Task: estimate the the Bethe-Salpeter equation for an X-ray absorption spectrum (on r2SCAN's bands) result for Mg2SnGeP4 (I-4).
Answer: P K-edge XANES first-peak cross section (BSE) 0.26 Mb

Q: What does r²SCAN give for HfSeI (Pmmn, no. 59)?
A: The ΔR between polarizations at 633 nm is 9 points.

Q: What does at 0 K, r2SCAN+rVV10 give for ordered inverse spinel dizinc titanate?
A: The max. clamped EO coefficient rij is 0.25 pm/V, the maximum clamped electro-optic figure of merit n³r is 2.7 pm/V and the clamped (n³r/ε)_max with ε along the field is 0.14 pm/V.

Task: estimate the r2SCAN+rVV10 result for Rb3Au3P2 (R-3m).
Answer: crystallographic density Dx 6.68 g cm⁻³, signed distance to the hull of all other phases (positive above) -51 meV atom⁻¹ and E_coh per atom 3.18 eV/atom

Q: What does r²SCAN give for the (10-10) surface of KSr6 (R-3)?
A: The surface formation energy is 0.3 J/m2.

Task: estimate the r2SCAN, with independent particles result for V2MgO5 (Cmcm, no. 63) (gap: own, wavelength: 248, period: 100, width: 30, height: 150).
Answer: index of refraction of the film at 248 nm 2.68 and k (film, λ = 248 nm) 0.55

Q: What does GGA-PBEsol give for LaIrIn2 (Cmcm)?
A: The shear modulus is 30 GPa and the E is 81 GPa.

Q: What does r²SCAN give for an AlCr8Ta3(10-10) slab (P3m1, no. 156) (without spin polarization)?
A: The surface formation energy is 3.2 J/m2.

Task: estimate the r²SCAN result for ZrSnO4 (Cmmm).
Answer: largest principal value of the r2SCAN BTE lattice thermal conductivity tensor at 300 K 39.20 W/m-K and lattice thermal conductivity enhancement on isotopic purification at 300 K (r2SCAN) 2.85 %

Q: What does r²SCAN give for Ir6Sr4O19 (I23, no. 197)?
A: The crystallographic density Dx is 7.53 g cm⁻³, the signed distance to the hull of all other phases (positive above) is -16 meV atom⁻¹, the E_coh per atom is 5.14 eV/atom and the Fermi-level density of states is 0.20 per eV per atom.

Q: What does HSEsol give for Zn2SiTe4 (I-42m, no. 121)?
A: The calculated smallest valence-to-conduction band separation at the same k-point is 2.37 eV, the calculated band gap including spin-orbit coupling is 1.75 eV, the crystallographic density Dx is 5.36 g cm⁻³ and the signed distance to the hull of all other phases (positive above) is 16 meV atom⁻¹.

Task: estimate the Ziman's formula (on r2SCAN's electron-phonon coupling, with PBEsol's spin-orbit correction) result for PtBe2 (Fddd).
Answer: temperature coefficient of the phonon-limited resistivity at 300 K (r2SCAN, with any spin-orbit correction) 0.447 % per K

Task: estimate the HSE result for NbLi6RbO6 (R-3m, no. 166).
Answer: magnetic moment per atom 0.0 μB/atom

Q: What does r²SCAN give for Al4MgCa (F-43m, no. 216)?
A: The ΔHf is -0.2 eV/atom.

Task: estimate the r2SCAN+rVV10 result for the (310) surface of Mn3Pd7 (C2/m).
Answer: workfunction 4.5 eV

Task: estimate the r²SCAN result for RhFe3 (P4/mmm, no. 123).
Answer: shear modulus 93 GPa and E 241 GPa

Q: What does r²SCAN give for CrScTeO6 (P321, no. 150) (remark: the magnetic order is undecided)?
A: The largest site-resolved magnetic moment is 2.43 μB, the magnetisation μ0M is 0.12 T and the energy gain of the FM state over the most stable alternative spin configuration is -6 meV per magnetic atom.

Task: estimate the r2SCAN+rVV10 result for a BiHg3Cs(201) slab (Cmcm, no. 63).
Answer: surface formation energy 0.4 J/m2

Q: What does HSE06, on the structure from r2SCAN, of the electrons alone, at long wavelengths give for MnMg3Te4 (I-42m, no. 121)?
A: The optical birefringence is 0.000 and the refr. index is 2.280.

Task: estimate the r²SCAN result for YCo6P4 (P-6m2).
Answer: crystallographic density Dx 7.30 g cm⁻³, signed distance to the hull of all other phases (positive above) 33 meV atom⁻¹, E_coh per atom 4.87 eV/atom and Fermi-level density of states 0.31 per eV per atom

Q: What does an independent-particle absorption spectrum (r2SCAN, shifted to HSE06's gap) give for lithium nitride hydride (I41/a, no. 88)?
A: The calculated blueshift of the optical absorption onset from the electronic band gap is 0.41 eV, the refractive-index anisotropy at 589 nm is 0.148 and the real refractive index (589 nm) is 2.20.

Q: What does r2SCAN+rVV10 give for BaVTeO6 (P-31c)?
A: The atomic volume is 15 Å3/atom.

Task: estimate the r²SCAN result for Ho4BS3 (Cmmm, no. 65).
Answer: bulk modulus B 96 GPa

Task: estimate the HSEsol result for TiZnCs2S4 (Fddd, no. 70).
Answer: atomic volume 30 Å3/atom